Computed values

Within DD-r2SCANH, a neutral vacancy on the Na sublattice (V_{Na}) (site 2 of 2) in Na2MnSiO4 (Pc, no. 7) (32-atom cell) is found to have a computed widest gap near the Fermi level of 3.530 eV, a computed gap between filled and empty levels of 1.516 eV, a net spin moment of the cell of 19 μB and a largest spin moment on one atom of 4.278 μB.
Within r2SCAN, Co substituting for Al in Mg3GaAlN4 (Cc) (1 in 4) is found to have a substitution energy of 4.0 eV.
A neutral vacancy on the Hf sublattice (V_{Hf}) in HfTa3Nb2N6 (P3m1, no. 156) (48-atom cell) was studied in PBEsol, where its density of states within about 0.4 eV of the Fermi level equals 0.244 states/eV per atom.
Within r2SCAN+D3(BJ), a neutral vacancy on the Hf sublattice (V_{Hf}) (site 2 of 2) in ordered Hf0.75Zr0.25Ru (Pmmm, no. 47) (32-atom cell, from the pure elements) is found to have a defect formation energy of 4.4 eV.